DFT results

intermetallic TaVSn2 (I4mm) | DFT (PBEsol) | cell volume per atom: 20.3 Å3/atom